With r2SCAN, we obtain for Ag2CdSSnTe3 (010) [#8] a r2SCAN molecular adsorption energy of CH4 of -0.15 eV.
Calculations on the (11-21) face of PrAg2Zn3 intermetallic [#191] with r2SCAN yield a r2SCAN molecular adsorption energy of CH4 of -0.28 eV.
Calculations on the (110) surface of KPd4Sn2 [I4/mcm] with r2SCAN yield a r2SCAN molecular adsorption energy of CH4 of -0.11 eV.
With r2SCAN, we obtain for the (001) face of barium niobium oxide (Ba9Nb10O30) [#2] a r2SCAN molecular adsorption energy of CH4 of -0.25 eV.
Calculations on the (120) face of scandium oxide (Sc20O19) [#87] with r2SCAN yield a r2SCAN molecular adsorption energy of CH4 of -0.15 eV.
Calculations on Cu2S2SeSi (100) [#44] with r2SCAN yield a r2SCAN molecular adsorption energy of CH4 of -0.07 eV.
Calculations on the (001) face of lithium praseodymium phosphide (LiPrP) [#129] with r2SCAN yield a r2SCAN molecular adsorption energy of CH4 of -0.09 eV.
With r2SCAN, we obtain for the (010) face of La3Ni3Al intermetallic [#63] a r2SCAN molecular adsorption energy of CH4 of -0.10 eV.
Calculations on Cu2GeMgTe4 (102) [#121] with r2SCAN yield a r2SCAN molecular adsorption energy of CH4 of -0.09 eV.
With r2SCAN, we obtain for the (100) surface of LiPd5Bi2 [Pmma] a r2SCAN molecular adsorption energy of CH4 of -0.10 eV.
Calculations on the (121) face of barium gallium arsenide (BaGa2As2) [#14] with r2SCAN yield a r2SCAN molecular adsorption energy of CH4 of -0.16 eV.
With r2SCAN, we obtain for the (110) surface of ZnPo [F-43m] a r2SCAN molecular adsorption energy of CH4 of -0.08 eV.
Calculations on the (1110) face of magnesium mercury telluride (MgHg4Te5) [#119] with r2SCAN yield a r2SCAN molecular adsorption energy of CH4 of -0.15 eV.
Calculations on the (001) face of La3PdCu3 intermetallic [#44] with r2SCAN yield a r2SCAN molecular adsorption energy of CH4 of -0.14 eV.
Calculations on the (101) face of scandium rhodium germanide (ScRhGe) [#62] with r2SCAN yield a r2SCAN molecular adsorption energy of CH4 of -0.24 eV.
Calculations on the (110) face of sodium indium selenide (NaInSe2) [#122] with r2SCAN yield a r2SCAN molecular adsorption energy of CH4 of -0.14 eV.
With r2SCAN, we obtain for the (100) surface of ScAlGe [Cmcm] a r2SCAN molecular adsorption energy of CH4 of -0.22 eV.
With r2SCAN, we obtain for the (10-10) face of rhenium boride (Re2B3) [#194] a r2SCAN molecular adsorption energy of CH4 of -0.20 eV.
Calculations on the (010) surface of YPd [Cmcm] with r2SCAN yield a r2SCAN molecular adsorption energy of CH4 of -0.13 eV.
With r2SCAN, we obtain for the (001) face of Y3Zn3Al2 intermetallic [#63] a r2SCAN molecular adsorption energy of CH4 of -0.23 eV.
Calculations on the (11-21) face of Ca3Au2Pb3 intermetallic [#189] with r2SCAN yield a r2SCAN molecular adsorption energy of CH4 of -0.17 eV.